According to r2SCAN, zinc phosphide in Ia-3, #206 has a net moment of 0.00 μB/atom.
At the r2SCAN level, a Cu37Ga9Si6(0001) slab in P3, #143 shows a surface energy of 1.22 J/m2.
At the r2SCAN+U level, CuTa2O6 in Immm shows a bulk modulus of 204 GPa.
According to r2SCAN, Sc4Si7 in P-6m2, #187 has a density of 3.37 g/cm³, an energy above competing phases of 61 meV/atom, a cohesive energy of 5.00 eV/atom and a states at Fermi level of 0.21 per eV per atom.
At the r2SCAN level, ZnBeTe2 in P-4m2 shows a density of 5.36 g/cm³, an energy above competing phases of 20 meV/atom and a cohesive energy of 2.95 eV/atom.
At the DD-r2SCANH with spin-orbit coupling level, Li3LuAt6 in C2/m, #12 shows an excess of the least direct gap over the band gap by DD-r2SCANH of 0.00 eV.
At the r2SCAN level, SiPO3N in P1 (temperature: 300) shows a lattice thermal conductivity in its best direction at 300 K by the Boltzmann equation in r2SCAN of 28.55 W/(m K), a mean lattice thermal conductivity with one isotope of each element at 300 K by the Boltzmann equation in r2SCAN of 25.81 W/(m K), a share of the heat-carrying phonons' scattering that is by four-phonon collisions at 300 K by the Boltzmann equation in r2SCAN of 20.0 %, a free path beyond which half of the heat is carried at 300 K by the Boltzmann equation in r2SCAN of 27.5 nm, a lattice thermal conductivity along a at 300 K by the Boltzmann equation in r2SCAN of 26.42 W/(m K) and a lattice thermal conductivity along b at 300 K by the Boltzmann equation in r2SCAN of 28.15 W/(m K).
At the r2SCANh, of the electrons alone, at long wavelengths level, Bi2Ti3O9 in C2/c, #15 shows a birefringence of 0.119 and a refractive index of 2.469.
According to Boltzmann equation in PET-MAD, on a structure that the potential relaxed and DFT didn't, GaSiP in P3m1, #156 (temperature: 300) has a share of the lattice thermal conductivity that is tunnelling between modes at 300 K by the Boltzmann equation in a learned potential of 0.00 %, a share of the heat-carrying phonons' scattering that is by four-phonon collisions at 300 K by the Boltzmann equation in a learned potential of 8.0 %, a free path beyond which half of the heat is carried at 300 K by the Boltzmann equation in a learned potential of 399.1 nm, a lattice thermal conductivity along a at 300 K by the Boltzmann equation in a learned potential of 52.59 W/(m K), a lattice thermal conductivity along b at 300 K by the Boltzmann equation in a learned potential of 52.59 W/(m K) and a lattice thermal conductivity along c at 300 K by the Boltzmann equation in a learned potential of 43.61 W/(m K).
At the r2SCAN level, Cu2IrO5 in C2/c, #15 shows a density of 8.02 g/cm³, an energy above competing phases of 70 meV/atom, a cohesive energy of 4.33 eV/atom and a states at Fermi level of 0.41 per eV per atom.
According to HSE06, Be2PtS3 in P-4m2 has a calculated least direct gap of 2.64 eV, a calculated band gap with spin-orbit coupling of 2.30 eV, a density of 5.43 g/cm³ and an energy above competing phases of 23 meV/atom.
According to r2SCAN+rVV10, Cs6TaVTe8 in Pmn21, #31 (temperature: 300) has a lattice thermal conductivity in its best direction at 300 K by the Boltzmann equation in r2SCAN of 0.19 W/(m K), a mean lattice thermal conductivity with one isotope of each element at 300 K by the Boltzmann equation in r2SCAN of 0.18 W/(m K), a share of the heat-carrying phonons' scattering that is by four-phonon collisions at 300 K by the Boltzmann equation in r2SCAN of 23.2 %, a free path beyond which half of the heat is carried at 300 K by the Boltzmann equation in r2SCAN of 3.3 nm, a lattice thermal conductivity along a at 300 K by the Boltzmann equation in r2SCAN of 0.19 W/(m K) and a lattice thermal conductivity along b at 300 K by the Boltzmann equation in r2SCAN of 0.16 W/(m K).